DFT results

formula & case & method & remark & nuclear quadrupole coupling constant C_Q of ¹⁷O [MHz] \\
\hline
Ga$_2$O$_3$ in the amorphous phase & O atom (bonded to 3 Ga; 2.65 Å from the defect) at an O vacancy with one H 3.0 Å away (charge -1; as H on metal; the missing O was bonded to 3 Ga; the metals nearest to the vacant site are Ga at 1.0 Å, Ga at 1.8 Å, Ga at 2.5 Å, Ga at 3.0 Å and Ga at 3.2 Å) & HSE06 on r²SCAN geometries & such values missed their lab check; a learned potential made the glass; metals trap two of the electrons; includes a lasting rearrangement of the glass & 3.64 \\
non-crystalline In–Ga–Zn oxide with [In]:[Ga]:[Zn] = 1:2:1 & O atom (bonded to 2 Ga and 1 Zn at 1.82 to 1.96 Å), defect-free quenched configuration #8 & r²SCAN with semicore states & such values missed their lab check; a learned potential made the glass & 5.75 \\